{"compound": "LiBiSn2O6", "space_group": "P4/mmm", "method": "DFT-PBE", "remark": "doubtful", "mean atomic volume [Å^3/atom]": 13.5}
{"compound": "GaAl2As3", "space_group": "P-3m1", "method": "PET-OMat-S (machine-learned potential)", "mean atomic volume [Å^3/atom]": 19.0}
{"compound": "Ag2CeYSe4", "space_group": "C2/m", "method": "DFT-PBEsol", "mean atomic volume [Å^3/atom]": 23.4}
{"compound": "Nb6BC3", "space_group": "Amm2", "method": "PET-OMAD-S (machine-learned potential)", "mean atomic volume [Å^3/atom]": 11.9}